formula	symmetry	system	functional	remark	substitution energy [eV]
ordered Si0.5Ge0.25Sn0.25	No. 160	C on the Sn site (site 1 of 2), site fraction 1/8	vdW-DF2	doubtful: it includes the strain energy of another functional's geometry	1.77
A15 Ta3Au	-	Na on the Au site, site fraction 1/8	BLYP	doubtful: it includes the strain energy of another functional's geometry	2.95
ordered InAs0.75Sb0.25	No. 121	P on the As site (site 2 of 2), site fraction 1/12	N12	-	0.07
ScMnCo2C	P2/m	Fe substituting for Co, 1 in 12	PBEsol	-	0.13
Ti2Rh	No. 139	Si on the Ti site, site fraction 1/18	PBEsol	-	-0.65
orthorhombic LaYO3	No. 62	As on the O site (4-fold site), site fraction 1/24	r2SCAN	-	7.47
AlAsO4	No. 65	N on the O site (next to 2 Al and 1 As), site fraction 1/32	r2SCAN	-	4.82
Ca2SnGeTe4	No. 10	Pb on the Sn site, site fraction 1/4	r2SCAN	-	-0.54
Rh2Ni2AsP	No. 99	Cu on the Rh site (next to 1 P), site fraction 1/8	PET-MAD-S 1.6 (machine-learned potential)	-	1.15
Ru9Zn7Sb8	Fm-3m	In substituting for Zn (8-fold site), 1 in 7	r2SCAN+SOC	-	0.92
AgCuIn4	No. 69	Zn on the Cu site, site fraction 1/4	vdW-DF	doubtful: it includes the strain energy of another functional's geometry	-0.04
La2MnRh3Sb4	No. 21	Ag on the Rh site (5-fold site), site fraction 1/9	BLYP	doubtful: it includes the strain energy of another functional's geometry	1.05
CaMg2Ir	No. 63	Pb on the Mg site, site fraction 1/16	r2SCAN	-	-0.04
CsH2I	Pmmn	Te substituting for I, 1 in 8	SevenNet-0+D3(BJ) (machine-learned potential)	-	2.53
ordered Zr3In0.5Al0.5	No. 123	Pb on the In site, site fraction 1/4	MACE-MPA-0 (machine-learned potential)	-	0.31
Ga5AlP4Sb2	No. 25	Se on the Sb site, site fraction 1/8	r2SCAN	-	-0.12
hexagonal YGaO3	No. 185	P on the O site (site 3 of 4), site fraction 1/18	LDA	doubtful: it includes the strain energy of another functional's geometry	7.88
BeTe	F-43m	Si substituting for Te, 1 in 27	r2SCAN+D3(BJ)	doubtful: it includes the strain energy of another functional's geometry	3.96
MoSi2-type Ti2Pd	No. 139	Zr on the Ti site, site fraction 1/18	HSE06	-	0.21
LaPdGa	No. 157	Zn on the Ga site, site fraction 1/9	PET-OMAD-S (machine-learned potential)	-	0.55
BaRu2AsP	No. 107	Pb on the As site, site fraction 1/5	PBEsol	-	2.15
Pd4Cu	No. 139	Ag on the Cu site, site fraction 1/5	HSE06	-	0.42
TiGeO4	No. 18	Sb on the Ge site, site fraction 1/8	r2SCAN+D3(BJ)+SOC	-	1.60
UCo2Ge2	No. 139	Cu on the Co site, site fraction 1/10	PBEsol	doubtful	0.59